First-principles data

- GeBiSbSe₄ (#160), 2D slab, 1 layer: rev-vdW-DF2 (remark: doubtful) ionization potential 5.88 eV
- palladium iridium platinum germanide Pd₃IrPt₂Ge₃ (#6): DFT (PBE) density of states within about 0.4 eV of the Fermi level 0.342 states/eV per atom
- Co2GeSi (P21), (001) surface, 4.5 Å film: r2SCAN meta-GGA calculated band gap 0.00 eV
- GeSnSSe(112̄0) surface (#160), 6.0 Å film: HSE06@PBE ionization potential 5.32 eV
- perovskite potassium trifluoromagnesate, Bi(Mg) center, 25% Bi: r2SCAN meta-GGA net spin moment of the cell 1 μB, largest spin moment on one atom 0.537 μB
- SiGe (#6), neutral Si(Ge) center (site 3 of 4), 32-atom cell, Ge-rich: DFT-LDA (remark: doubtful: it includes the strain energy of another functional's geometry) formation energy -0.01 eV
- Mn-Co compound MnCo (#187), (112̄0) slab, 8.5 Å film: DFT-LDA (remark: doubtful) density of states within about 0.2 eV of the Fermi level 1.925 states/eV per atom
- LiAgCl2 (Pmmn): DFT (PBEsol) bulk modulus 43 GPa